compound & case & functional & remark & shortest bond length between an S atom of the adsorbate and an Re atom of the surface [Å] & largest change in S-H bond length on adsorption [Å] \\
\hline
H$_2$S on the bare rhenium (0001) surface & coverage 0.95 per nm², intact & r2SCAN+rVV10 & at best metastable, as a reacted form is lower in r2SCAN+rVV10 & 2.39 & 0.024 \\